[RPBE] CoNi15Cu4 (Cmme), (001) surface: DFT-RPBE adsorption energy E_ads of O = 0.16 eV, energy of adsorption of CO (GGA-RPBE) = -1.50 eV, RPBE adsorption energy difference ΔE_O − ΔE_CO = 1.66 eV
[r2SCAN+D4] GeSeS (Pc): enthalpy of formation = -0.34 eV atom⁻¹
[r2SCAN0] Er6MnAl5O18 (P21): enthalpy of formation = -3.65 eV atom⁻¹
[r²SCAN] Zr12Sn2TaMoO32 (Fmm2) (remark: the magnetic order is undecided): largest atomic magnetic moment = 1.64 μB, magnetization = 0.06 T, min(E_non-FM) − E_FM = 0.0 meV per magnetic atom
[r2SCAN, against HSE06's band edges] orthorhombic Y2W3O12, Cu interstitial (Cu_i): donor ionization energy = 1.05 eV, defect acceptor level above the valence band edge = 5.43 eV, depth of the defect's deepest level from the nearer band edge = 1.36 eV
[r2SCAN+U+rVV10] NiSeO4 (Cmcm): magnetization M = 0.00 Bohr magnetons per atom
[r²SCAN] CaTbFeCoSi4 (P21/m) (remark: 4f moments left out): largest atomic magnetic moment = 1.33 μB, magnetization = 0.00 T, abs((N_↑ − N_↓)/(N_↑ + N_↓)) at E_F = 0.00 %, min(E_non-FM) − E_FM = -29 meV per magnetic atom
[G0W0@r2SCAN] Cs3Na2GeAs3 (C2/m): computed G₀W₀ quasiparticle band gap = 1.73 eV